{"formula": "Rh(Me-amd)(CO)2-based thermal ALD of rhodium on rhodium (111) with HCOOH as the second reactant", "case": "doses: 10 Pa for 2 s then 100 Pa for 10 s, with 5 s purges, Me-amd: N,N'-dimethylacetamidinate", "xc": "a mean-field microkinetic model on RPBE//rev-vdW-DF2 (worse than guessing on published processes)", "remark": "this model missed its lab check; the model has no sink for the precursor's carbon, so any that stays limits growth; near this end, may be a numerical spike; near this end, growth that counts as self-limited may still rise with the dose", "low-temperature edge of the ALD window for temperatures scanned from 50 to 400 °C [°C]": 150}
{"formula": "plasma-free ALD of Mo metal on Mo(110) by successive pulses of MoCl4, CH3CH2I and H2", "case": "doses: 10 Pa for 2 s then 100 Pa for 10 s then 100 Pa for 10 s, with 5 s purges", "xc": "a mean-field microkinetic model on rev-vdW-DF2 (worse than guessing on published processes)", "remark": "this model missed its lab check; rests on which adsorbates are assumed to crowd each other; the precursor may go on decomposing, so the real window may end far lower; by-products leave only because the model's crowding weakens their binding", "low-temperature edge of the ALD window for temperatures scanned from 50 to 400 °C [°C]": 375, "maximum deposition temperature within the ALD window, scanned from 50 to 400 °C [°C]": 400}
{"formula": "Ir-on-Ir(211) thermal ALD (precursor: Ir(acac)(CO)2, first co-reactant: O2, second co-reactant: H2)", "case": "doses: 10 Pa for 2 s then 100 Pa for 10 s then 100 Pa for 10 s, with 5 s purges, acac: acetylacetonate", "xc": "a mean-field microkinetic model on r2SCAN+rVV10//rev-vdW-DF2 (worse than guessing on published processes)", "remark": "this model missed its lab check; every site acts as a step edge in the model; the precursor already loosens a ligand as it lands; the model has no sink for the precursor's carbon, so any that stays limits growth", "low-temperature edge of the ALD window for temperatures scanned from 50 to 400 °C [°C]": 125}
{"formula": "Ru growth on Ru(0001) by thermal ALD, half-cycle A: RuCl4, half-cycle B: B2H6", "case": "doses: 10 Pa for 2 s then 100 Pa for 10 s, with 5 s purges", "xc": "a mean-field microkinetic model on rev-vdW-DF2 (worse than guessing on published processes)", "remark": "this model missed its lab check; the film may be impure", "low-temperature edge of the ALD window for temperatures scanned from 50 to 400 °C [°C]": 175, "maximum deposition temperature within the ALD window, scanned from 50 to 400 °C [°C]": 350}